DFT results

monoclinic ZnMnPN3 in P2_1 | r2SCAN+rVV10 | density: 5.00 g/cm³ | cohesive energy: 4.49 eV/atom
monoclinic TlSr(NO2)3 in Cm | G0W0 from r2SCAN (with r2SCAN's spin-orbit coupling added) | theoretical least direct gap by G0W0 with spin-orbit coupling: 6.41 eV | theoretical excess of the least direct gap over the band gap by G0W0 with spin-orbit coupling: 0.04 eV
tetragonal Tl2CdSnTe4 in I-42m | PBE | theoretical band gap: 0.4 eV
tetragonal RbGd2MnO5 in P4/mbm | PBE | energy of formation: -2.6 eV per atom
BiIrS in P213 | HSE06 | theoretical least direct gap: 1.68 eV
triclinic Lu10O11(SeO3)4 in P1 | HSE06 | theoretical least direct gap: 5.20 eV | density: 7.78 g/cm³ | energy above competing phases: 26 meV/atom
cubic ScNbOs2 in Fm-3m | r²SCAN | net moment: 0.0 μB per atom
trigonal Mn2H in P-3m1 | PBE | net moment: 0.0 μB per atom